Simulation summary

* GaCrRh2 [P4/mmm]: r2SCAN meta-GGA interband ε2 (3 eV) 15, interband ε2 (5 eV) 9.3
* NiCa2Sr [Cmcm]: r2SCAN+rVV10 interband ε2 (3 eV) 4.3, interband ε2 (5 eV) 1.8
* Cu2AgZn2 [C2/m]: r2SCAN meta-GGA interband ε2 (3 eV) 10, interband ε2 (5 eV) 4.1
* Zr2C [R-3m]: r2SCAN meta-GGA interband ε2 (3 eV) 8.7, interband ε2 (5 eV) 8.8
* GaPdSc [P63/mmc]: r2SCAN meta-GGA interband ε2 (0.5 eV) 50, interband ε2 (0.75 eV) 26, interband ε2 (1 eV) 20, interband ε2 (1.25 eV) 16, interband ε2 (1.5 eV) 14, interband ε2 (2 eV) 15
* Pd4Mg3Ca [P4/mmm]: r2SCAN meta-GGA interband ε2 (0.5 eV) 142, interband ε2 (0.75 eV) 52, interband ε2 (1 eV) 19, interband ε2 (1.25 eV) 9.8, interband ε2 (1.5 eV) 6.6, interband ε2 (2 eV) 9.3
* AlMoTiHf [F-43m]: r2SCAN meta-GGA interband ε2 (3 eV) 21, interband ε2 (5 eV) 9.3
* Mo2TaTi [Fm-3m]: r2SCAN meta-GGA interband ε2 (3 eV) 19, interband ε2 (5 eV) 18
* ZrYP [I4/mmm]: r2SCAN meta-GGA interband ε2 (0.5 eV) 50, interband ε2 (0.75 eV) 41, interband ε2 (1 eV) 32, interband ε2 (1.25 eV) 22, interband ε2 (1.5 eV) 18, interband ε2 (2 eV) 14
* Sc4SbN2S [P-6m2]: r2SCAN meta-GGA interband ε2 (3 eV) 7.2, interband ε2 (5 eV) 7.5
* Pt2IrBa6 [R-3]: r2SCAN meta-GGA interband ε2 (3 eV) 7.7, interband ε2 (5 eV) 3.1
* GaCoNb4 [P4/mcc]: r2SCAN meta-GGA interband ε2 (3 eV) 18, interband ε2 (5 eV) 11
* BaFeF6 [R-3m]: r2SCAN+U interband ε2 (3 eV) 0.26, interband ε2 (5 eV) 2.2
* MgMnCu4Ga2 [P4/mmm]: r2SCAN meta-GGA interband ε2 (0.5 eV) 56, interband ε2 (0.75 eV) 30, interband ε2 (1 eV) 19, interband ε2 (1.25 eV) 17, interband ε2 (1.5 eV) 13, interband ε2 (2 eV) 15
* PtRhLa2P2 [P-6m2]: r2SCAN meta-GGA interband ε2 (3 eV) 12, interband ε2 (5 eV) 7.9
* La3RhZn [C2/m]: r2SCAN meta-GGA interband ε2 (3 eV) 11, interband ε2 (5 eV) 6.8
* ZnCo2Y2 [Immm]: r2SCAN meta-GGA interband ε2 (0.5 eV) 37, interband ε2 (0.75 eV) 31, interband ε2 (1 eV) 26, interband ε2 (1.25 eV) 28, interband ε2 (1.5 eV) 25, interband ε2 (2 eV) 19
* SnRuSc2 [P4/mmm]: r2SCAN meta-GGA interband ε2 (0.5 eV) 42, interband ε2 (0.75 eV) 27, interband ε2 (1 eV) 26, interband ε2 (1.25 eV) 36, interband ε2 (1.5 eV) 34, interband ε2 (2 eV) 22
* Y2Ni3ZnGa4 [P-4m2]: r2SCAN meta-GGA interband ε2 (0.5 eV) 82, interband ε2 (0.75 eV) 45, interband ε2 (1 eV) 29, interband ε2 (1.25 eV) 20, interband ε2 (1.5 eV) 17, interband ε2 (2 eV) 11
* PtCoSe4 [C2/m]: r2SCAN+rVV10 interband ε2 (0.5 eV) 15, interband ε2 (0.75 eV) 23, interband ε2 (1 eV) 22, interband ε2 (1.25 eV) 22, interband ε2 (1.5 eV) 21, interband ε2 (2 eV) 18
* Ba3Zn4Ga4 [Immm]: r2SCAN meta-GGA interband ε2 (0.5 eV) 59, interband ε2 (0.75 eV) 34, interband ε2 (1 eV) 25, interband ε2 (1.25 eV) 23, interband ε2 (1.5 eV) 22, interband ε2 (2 eV) 12
* ZnPd4La2As3 [P-4m2]: r2SCAN meta-GGA interband ε2 (0.5 eV) 73, interband ε2 (0.75 eV) 34, interband ε2 (1 eV) 20, interband ε2 (1.25 eV) 17, interband ε2 (1.5 eV) 16, interband ε2 (2 eV) 13
* Rh2TiMg [Fm-3m]: r2SCAN meta-GGA interband ε2 (3 eV) 15, interband ε2 (5 eV) 9.2
* Zn4Sc3Ca [P4/mmm]: r2SCAN meta-GGA interband ε2 (3 eV) 11, interband ε2 (5 eV) 4.9
* SnIr4Sr2Ge3 [P-4m2]: r2SCAN meta-GGA interband ε2 (3 eV) 8.3, interband ε2 (5 eV) 6.2
* Ba2Sr6IrPt [Fm-3m]: r2SCAN meta-GGA interband ε2 (0.5 eV) 22, interband ε2 (0.75 eV) 33, interband ε2 (1 eV) 21, interband ε2 (1.25 eV) 14, interband ε2 (1.5 eV) 13, interband ε2 (2 eV) 12
* Al4Pt3La2Ge [P-4m2]: r2SCAN meta-GGA interband ε2 (0.5 eV) 77, interband ε2 (0.75 eV) 53, interband ε2 (1 eV) 37, interband ε2 (1.25 eV) 26, interband ε2 (1.5 eV) 19, interband ε2 (2 eV) 17
* NiCo3Mn4 [I4/mmm]: r2SCAN meta-GGA interband ε2 (3 eV) 23, interband ε2 (5 eV) 6.9
* Au4Mg5 [P63/mcm]: r2SCAN meta-GGA interband ε2 (3 eV) 4.5, interband ε2 (5 eV) 3.3
* Sn2Zn3Sr [C2/m]: r2SCAN meta-GGA interband ε2 (0.5 eV) 32, interband ε2 (0.75 eV) 34, interband ε2 (1 eV) 29, interband ε2 (1.25 eV) 31, interband ε2 (1.5 eV) 33, interband ε2 (2 eV) 32
* Ba2MgAu3In4 [P-4m2]: r2SCAN meta-GGA interband ε2 (3 eV) 9.5, interband ε2 (5 eV) 5.2
* PtPd2Sb [F-43m]: r2SCAN meta-GGA interband ε2 (3 eV) 8.1, interband ε2 (5 eV) 5.8